Ag3Hf in Pm-3m, on the lattice of HfRh3 by r2SCAN+rVV10 => density of states within about 0.2 eV of the Fermi energy 0.999 states/eV per atom, mean Fermi velocity ⟨vF⟩ 3.284 10⁵ m/s
Sn2PtLu in P4/mmm by vdW-DF-cx => density of states within about 0.2 eV of the Fermi energy 0.460 states/eV per atom, mean Fermi velocity ⟨vF⟩ 6.965 10⁵ m/s
ordered Si0.5Sn0.5 in R3m, +5.4% shear strain between [1-100] and [11-20] by DFT-PBEsol => density of states within about 0.2 eV of the Fermi energy 0.107 states/eV per atom, τ_shear 1.653 GPa
NiAl in P3m1 by DFT-PBEsol => density of states within about 0.2 eV of the Fermi energy 0.596 states/eV per atom
Bi2TlIn in P3m1, at 6 GPa by DFT-PBE => density of states within about 0.2 eV of the Fermi energy 0.086 states/eV per atom
AgZr2 in I4/mmm by DFT-PBE => density of states within about 0.2 eV of the Fermi energy 0.624 states/eV per atom, mean Fermi velocity ⟨vF⟩ 4.074 10⁵ m/s
Co2Ir in P-3m1, -1.2% uniaxial strain along [0001] by DFT (r2SCAN) (remark: not the ground state) => density of states within about 0.2 eV of the Fermi energy 1.011 states/eV per atom, mean Fermi velocity ⟨vF⟩ 3.752 10⁵ m/s, spin polarization around the Fermi energy -56.88 %, largest local magnetic moment (spin contribution) 2.019 μ_B
SnNi2MnS6 in Cm, -1.5% biaxial strain in the (001) plane by rev-vdW-DF2 => density of states within about 0.2 eV of the Fermi energy 0.553 states/eV per atom, E_strain 4.421 meV/atom, avg. in-plane stress (+ = tension) -2.706 GPa